Computed values

We ran SevenNet-0 (machine-learned potential) on Lu2ScAlO6 (I4/m) and found that its formation energy from the elements is -3.31 eV per atom.
We ran DFT-PBE on Ti2MoFe (P2/m) and found that its net magnetization is 0.09 μ_B/atom.
When InAl₂Sb₃ (I-4m2, #119) is calculated with PET-OMAD-S (machine-learned potential), the bulk modulus K is 47 GPa.
When In2AuSb3 (P-3m1) is calculated with revPBE+D3(BJ), the atomic volume is 25.6 Å³/atom.